First-principles data

Q: What does rev-vdW-DF2 give for MoCl5 adsorbed on Mo(110) precovered with 3.6 C2H5 per nm² (1.12 nm² cell) (remark: the layer rearranges into a higher form than its reference, and a lower one may exist; it may split as it lands)?
A: The shortest bond between an Mo atom of the adsorbate and an Mo atom of the surface is 2.59 Å, the shortest Cl-Mo distance (adsorbate Cl, surface Mo) is 2.43 Å and the longest Mo-Cl bond length in the adsorbate is 2.61 Å.